DFT results

Calculations on gray Se (+3% [11-20]/[0001] shear strain) with r²SCAN+D3(BJ) (remark: doubtful: it relaxed to a cell whose proportions differ from the given one's by over 8%) yield an electron effective mass of 0.22 electron masses.
Calculations on Hf<sub>2</sub>Zr<sub>2</sub>Se<sub>7</sub>Te (Cm) with r²SCAN+D3(BJ) yield a shortest distance from Zr to its first shell of neighbours of 2.669 Å and a longest distance from Zr to its first shell of neighbours of 2.894 Å.
Calculations on TiWMoCo (Imm2) (+0.5% uniaxial strain along [010]) with HSE06 yield a volume of 15 Å³ per atom.
Calculations on gamma-glycine (C<sub>2</sub>H<sub>5</sub>NO<sub>2</sub>) (pressurized to 1 GPa) with HSE06+D3 yield an electron effective mass of 2.11 electron masses.